First-principles data

Within GGA-PBEsol, CaRu2BSi2 (space group P4/mmm) is found to have a bulk modulus of 164 GPa.
MgCuSTe (space group P4/mmm) was studied in AM05, where its calculated band gap equals 0.00 eV.